Simulation summary

WOClI3 + HI → WOI4 + HCl (gas-phase protonolysis) | r2SCAN-D4//ωB97X-D3(BJ) (remark: the same calculation in ωB97M-V missed its lab check on transition metals' reaction enthalpies) | 298 K reaction enthalpy: 10.6 kJ/mol
metathesis reaction Nb(CH3)3Cl2 + Zn(C2H5)2 → Nb(C2H5)(CH3)2Cl2 + Zn(C2H5)(CH3) in the gas phase | CCSD(T)//ωB97X-D3(BJ) (remark: not checked against measurements) | 298 K reaction enthalpy: -17.3 kJ/mol
gas-phase ligand exchange Ir(cod)Cp + AlH3 → IrH(cod) + AlH2Cp, cod: 1,5-cyclooctadiene | PBE0-D3(BJ)//ωB97X-D3(BJ) (remark: not checked against measurements) | 298 K reaction enthalpy: 140.3 kJ/mol
MoOCl3 + SiH2Cl2 → Mo(SiH2ClO)Cl4 (addition, gas phase) | PBE0-D3(BJ)//ωB97X-D3(BJ) (remark: not checked against measurements) | 298 K reaction enthalpy: -24.8 kJ/mol
gas-phase ligand exchange Mo((CH3)3CN)2(N(CH3)2)2 + AlH(CH3)2 → MoH((CH3)3CN)2(N(CH3)2) + Al(N(CH3)2)(CH3)2 | r2SCAN-D4//ωB97X-D3(BJ) (remark: not checked against measurements) | 298 K reaction enthalpy: -36.8 kJ/mol
gas-phase silylation Hf(N(CH3)2)3Cp + Si2H6 → Hf(N(CH3)2)2(SiH3)Cp + SiH3N(CH3)2 | PW6B95-D3(BJ)//ωB97X-D3(BJ) (remark: not checked against measurements) | 298 K reaction enthalpy: 22.9 kJ/mol
the gas-phase protolysis InCp + CH3SH → In(CH3S) + CpH | ωB97M-V//ωB97X-D3(BJ) | 298 K reaction enthalpy: 50.4 kJ/mol | Gibbs free energy of reaction at 100 °C and 1 bar: 42.2 kJ/mol | Gibbs free energy of reaction at 200 °C and 1 bar: 40.4 kJ/mol | Gibbs free energy of reaction at 300 °C and 1 bar: 38.7 kJ/mol | Gibbs free energy of reaction at 400 °C and 1 bar: 37.0 kJ/mol
the gas-phase protolysis NiClF + HF → NiF2 + HCl | ωB97M-V//ωB97X-D3(BJ) (remark: this method missed its lab check on transition metals' reaction enthalpies) | 298 K reaction enthalpy: 46.6 kJ/mol | Gibbs free energy of reaction at 100 °C and 1 bar: 48.2 kJ/mol | Gibbs free energy of reaction at 200 °C and 1 bar: 48.4 kJ/mol | Gibbs free energy of reaction at 300 °C and 1 bar: 48.5 kJ/mol | Gibbs free energy of reaction at 400 °C and 1 bar: 48.5 kJ/mol